The reaction NH2* + aniline → NHPh* + NH3 (surface group's replacement) on Si(100)-(2×1):NH2,H (1 NH2 + 1 H per dimer, all NH2 on one side of the row) (slab area 1.18 nm² per cell) was studied in RPBE//r2SCAN+rVV10 (remark: not checked against measurements), where its pre-reaction adsorption energy (negative = energetically favorable) equals 0.11 eV, its E_rxn (non-interacting reactants to non-interacting products) equals 0.24 eV, its energy of reaction ΔEr at the most favourable site studied (reactants and products both separated) equals 0.16 eV, its energy of reaction with all products still adsorbed, relative to the isolated reactants equals 0.47 eV and its gaseous product desorption energy equals -0.23 eV.
Within rev-vdW-DF2//r2SCAN+rVV10, the reaction O-H* + Hf(NEtMe)4 → O-Hf(NEtMe)3* + HNEtMe (first ligand exchange) on amorphous SiO2 with 4.1×10¹⁴ OH/cm² (periodic surface cell, 1.45 nm²) (remark: not checked against measurements; one patch of a glass that a learned potential made) is found to have a ΔE_ads before reaction (negative if bound) of -1.31 eV, a reaction energy with both reactants and products at infinite separation of -1.96 eV, an E(adsorbed products) − E(separated reactants), before desorption of -2.15 eV and a product desorption energy of 0.19 eV.
Within r2SCAN+rVV10, the etch step (*Ge)2(*GeF)SiF + HF(g) → (*Ge)(*GeF)SiF2 + *GeH (HF breaking the Si-Ge back bond) on F/Si0.5Ge0.5(100)-(2×1) at a coverage of one F on each dimer atom (Si site with initial bond lengths Si-F 1.59 Å and Si-Ge 2.38, 2.38, 2.46 Å, breaking the 2.38 Å bond, 1.22 nm² cell) (remark: not checked against measurements; one random arrangement of the alloy) is found to have an energy of adsorption before reaction (negative = favourable) of -0.59 eV and a reaction energy from separated reactants to product of -0.80 eV.